With DFT (PBEsol), we obtain for rhombohedral Mg5ZnSc3As6 (magnesium zinc scandium arsenide) [R3, rhombohedral] a density of states within about 0.4 eV of the Fermi level of 0.433 states/eV per atom.
With rVV10, we obtain for the neutral sulfur vacancy (site 4 of 6) in triclinic Hf3Zr2S6Te4 [P1, triclinic] (30-atom cell) (remark: doubtful: it relaxed to a cell whose proportions differ from the given one's by over 8%) a density of states within about 0.4 eV of the Fermi level of 0.417 states/eV per atom.
Calculations on a neutral Zr-on-Ca antisite in CaY2ZrP4 [P2/m] (32-atom cell) with DFT (PBEsol) yield a density of states within about 0.4 eV of the Fermi level of 0.194 states/eV per atom.
Calculations on bromine on the tellurium site in hexagonal Sc3As2Te [P63/mmc, hexagonal] (1 in 8) with hybrid DFT (HSE06) yield a density of states within about 0.4 eV of the Fermi level of 0.255 states/eV per atom.
Calculations on a neutral rhodium antisite on the germanium site in cubic RhPtGe (rhodium platinum germanide) [F-43m, cubic] (24-atom cell) with r2SCAN-L yield a density of states within about 0.4 eV of the Fermi level of 0.569 states/eV per atom.
Calculations on the neutral tungsten vacancy in tetragonal VWIr2 intermetallic [P4/mmm, tetragonal] (32-atom cell) with DFT (r2SCAN) yield a density of states within about 0.4 eV of the Fermi level of 0.837 states/eV per atom.
Calculations on trigonal Nb6Si3S3TeSe2 [P31m, trigonal] with r2SCAN+D3(BJ) yield a density of states within about 0.4 eV of the Fermi level of 0.386 states/eV per atom and an energy of mixing from Nb2SiSTe and Nb2SiSSe in the P3m1 structure of 0.606 meV/atom.
Calculations on cadmium on the zinc site (site 1 of 3) in orthorhombic Sr2Ag3Zn4Sn intermetallic [C222, orthorhombic] (1 in 12) with hybrid DFT (HSE06) yield a density of states within about 0.4 eV of the Fermi level of 0.392 states/eV per atom.
With DFT (PBEsol), we obtain for tetragonal Zr2CoNiSb2 (zirconium cobalt nickel antimonide) [I-42d, tetragonal] a density of states within about 0.4 eV of the Fermi level of 0.474 states/eV per atom.
With SCAN+rVV10, we obtain for tetragonal MgPdGa intermetallic [I4mm, tetragonal] a density of states within about 0.4 eV of the Fermi level of 0.272 states/eV per atom.
With rVV10, we obtain for trigonal HfZrTa2Te8 (hafnium zirconium tantalum telluride) [P-3m1, trigonal] a density of states within about 0.4 eV of the Fermi level of 0.503 states/eV per atom.
With DFT (r2SCAN), we obtain for a neutral aluminum antisite on the titanium site in tetragonal ScTi2Al4 intermetallic [I4/mmm, tetragonal] (28-atom cell) a density of states within about 0.4 eV of the Fermi level of 0.740 states/eV per atom.
With r2SCAN+D4, we obtain for chlorine on the selenium site in triclinic La6As3TeSe2 [P-1, triclinic] (1 in 6) a density of states within about 0.4 eV of the Fermi level of 0.436 states/eV per atom.
Calculations on a neutral Sc-on-Sr antisite (site 2 of 2) in Sr3ScTa2O9 [P-3m1] (30-atom cell) with HISS yield a density of states within about 0.4 eV of the Fermi level of 0.145 states/eV per atom.
Calculations on TiCo2Al5 [I4/mmm] with DFT (PBEsol) yield a density of states within about 0.4 eV of the Fermi level of 0.494 states/eV per atom.
Calculations on trigonal NbMo3Se4Te4 [P3m1, trigonal] with rVV10 yield a density of states within about 0.4 eV of the Fermi level of 0.362 states/eV per atom, a shear modulus (Hill average) of 25.42 GPa, a Young's modulus (Hill average) of 63.86 GPa, an elastic constant C11 of 124.9 GPa, an elastic constant C12 of 37.16 GPa and an elastic constant C13 of 13.85 GPa.